Computed values

- Zr₂Hf₃Ge₃ (space group P6₃/mcm), Ti on the Zr site, 1 in every 8 substituted: r2SCAN+SOC density of states within about 0.4 eV of the Fermi level 0.489 states/eV per atom
- ScNi2Al (space group Fm-3m), (110) surface, 8.5 Å film: r2SCAN density of states within about 0.2 eV of the Fermi level 0.615 states/eV per atom